DFT results

At the HSE06 ΔSCF on r2SCAN+rVV10 geometries level, a surface Zr atom (bonded to 6 O, and to F of the adsorbate; 1.6 Å below the adsorbate-free surface's top heavy atom; one of 2 alike) beside reacted ClF3 (split into ClF (on O and Zr) and 2 × F (on Zr)) on bare m-ZrO$_{2}$($\bar{1}$11) surface (coverage = 0.75/nm2) (remark: its lab check passed, but had no case like this; other products may be lower; less sure for a transition metal in a compound) shows a core-level Zr 3d5/2 binding-energy shift (relative to the substrate's own line) of 0.08 eV.